| compound | space group | system | method | remark | result |
|---|---|---|---|---|---|
| zirconium(IV) nitride | C2/c, #15 | H interstitial | DFT-r2SCAN | may include the filling of a band | binding energy of one added H atom 0.09 eV |
| zirconium nitride (Zr₁₅N₁₆) | P1̄, #2 | H interstitial | DFT-r2SCAN | - | binding energy of one added H atom -0.53 eV; volume that one added H atom takes up 1.3 Å³; change of the cell's net moment with one H atom added 0.00 μB |
| ScSb₂Te₂ | R3̄m, #166 | H interstitial | r²SCAN+rVV10 | - | binding energy of one added H atom -0.50 eV; volume that one added H atom takes up 17.2 Å³; change of the cell's net moment with one H atom added 0.00 μB |
| ordered BeSn₀.₅Si₀.₅N₂ | Pc, #7 | H interstitial | DFT-r2SCAN | - | binding energy of one added H atom -2.31 eV; volume that one added H atom takes up 9.8 Å³; change of the cell's net moment with one H atom added 0.94 μB |
| Co5Ga3 | Cmmm | interstitial H | DFT-r2SCAN | - | binding energy of one added H atom -0.65 eV; volume that one added H atom takes up 4.0 Å³; change of the cell's net moment with one H atom added 0.72 μB; net moment lost on adding one H atom -0.72 μB |
| palladium indium antimonide (PdInSb) | F4̄3m, #216 | H interstitial | DFT-r2SCAN | - | binding energy of one added H atom -1.15 eV; volume that one added H atom takes up 10.7 Å³; change of the cell's net moment with one H atom added 0.00 μB |
| lithium platinum antimonide (LiPtSb₂) | P3̄m1, #164 | H interstitial | DFT-r2SCAN | - | binding energy of one added H atom -0.72 eV; volume that one added H atom takes up 6.7 Å³; change of the cell's net moment with one H atom added 0.00 μB |
| platinum germanide (Pt₃Ge₂) | Pnma, #62 | H interstitial | DFT-r2SCAN | - | binding energy of one added H atom -0.74 eV; volume that one added H atom takes up 4.6 Å³; change of the cell's net moment with one H atom added 0.00 μB |
| platinum zinc germanide (Pt₅Zn₂Ge) | Pbam, #55 | H interstitial | DFT-r2SCAN | - | binding energy of one added H atom -0.76 eV; volume that one added H atom takes up 3.8 Å³; change of the cell's net moment with one H atom added 0.00 μB |
| Ti-Co-Ga-Al compound TiCoGa₄Al | P4/mmm, #123 | H interstitial | BEEF-vdW | - | binding energy of one added H atom -0.98 eV; volume that one added H atom takes up 3.3 Å³; change of the cell's net moment with one H atom added 0.00 μB |
| ordered MgSn₀.₅Si₀.₅N₂ | I4̄2m, #121 | H interstitial | DFT-r2SCAN | in a cell of 16 atoms, may include the filling of a band | binding energy of one added H atom -1.80 eV |
| cobalt beryllium silicide (Co₂Be₃Si) | P4mm, #99 | H interstitial | DFT-r2SCAN | - | binding energy of one added H atom -0.31 eV; volume that one added H atom takes up 3.0 Å³; change of the cell's net moment with one H atom added 0.76 μB |